Formula  Symmetry  System  Method  Remark  Result
cubic Y2O3  Ia-3  Ca on Y's site, on the 8a site with 6 O neighbours at a mean 2.28 Å  DD-RSH-CAM  -  d_min(Ca–O), q = +1 2.30 Å; off-centre displacement of the Ca atom at charge +1 0.11 Å
hexagonal La2O3  P-3m1, trigonal  Ca replacing La (Ca_La)  r2SCAN  this charge state isn't settled  d_min(Ca–O), q = +2 2.34 Å; off-centre displacement of the Ca atom at charge +2 0.41 Å
ZrHfO4  Cmmm, orthorhombic  Ca replacing Zr (Ca_Zr)  DD-RSH-CAM  -  d_min(Ca–O), q = +2 2.12 Å; off-centre displacement of the Ca atom at charge +2 0.79 Å; d_min(Ca–O), q = +1 2.11 Å; off-centre displacement of the Ca atom at charge +1 0.38 Å; d_min(Ca–O), q = -1 2.23 Å; off-centre displacement of the Ca atom at charge -1 0.10 Å